Simulation summary

a-InGaZnO4 (cooling rate 3 K/ps), Zn atom (bonded to 4 O at 2.00 to 2.06 Å), quenched sample no. 4, free of defects
functional: HSE06 on r²SCAN geometries
remark: such values missed their lab check; a learned potential made the glass
quadrupole coupling C_Q of ⁶⁷Zn: 9.5 MHz